DFT results

SrGa7 (space group C2/m)
functional: r2SCAN
L* value: 87
a* value: 0.00
b*: 0.00
metric chroma C*ab: 0.00

Ca2NiSi (space group No. 160)
functional: r2SCAN+rVV10
L* value: 76
a* value: 7
b*: 1
metric chroma C*ab: 7

Ca2MgNi2 (space group No. 15)
functional: r2SCAN
L* value: 81
a* value: 0.00
b*: 3
metric chroma C*ab: 3

Ta3NiB3 (space group Cmcm)
functional: r2SCAN
L* value: 75
a* value: 1
b*: 0.00
metric chroma C*ab: 1

SrCaMg (space group P4/nmm)
functional: r2SCAN
L* value: 91
a* value: -3
b*: 7
metric chroma C*ab: 7

Hf3Se (space group No. 63)
functional: r2SCAN
L* value: 79
a* value: -2
b*: 5
metric chroma C*ab: 5

WNi12Sn3 (space group No. 123)
functional: r2SCAN
L* value: 82
a* value: 1
b*: 3
metric chroma C*ab: 3

Pd2PtAl3 (space group No. 123)
functional: r2SCAN
L* value: 70
a* value: 34
b*: 9
metric chroma C*ab: 36

Ba3Pd3Al (space group Cmcm)
functional: r2SCAN
L* value: 74
a* value: 0.00
b*: 6
metric chroma C*ab: 6

ScMgGaSn (space group No. 47)
functional: r2SCAN
L* value: 84
a* value: -2
b*: 5
metric chroma C*ab: 5

IrGa3 (space group No. 63)
functional: r2SCAN
L* value: 76
a* value: 3
b*: 2
metric chroma C*ab: 3

Sr3Pd3Al8 (space group No. 71)
functional: r2SCAN
L* value: 79
a* value: 2
b*: 1
metric chroma C*ab: 3

Ca2Zn4InGe3 (space group P-4m2)
functional: r2SCAN
L* value: 76
a* value: 1
b*: -6
metric chroma C*ab: 6

Fe5Ir (space group No. 65)
functional: r2SCAN
L* value: 79
a* value: 1
b*: 3
metric chroma C*ab: 4

PtAuZn (space group No. 10)
functional: r2SCAN
L* value: 82
a* value: 1
b*: 5
metric chroma C*ab: 5

Pd3CuGa2 (space group Ibam)
functional: r2SCAN
L* value: 80
a* value: 2
b*: 4
metric chroma C*ab: 5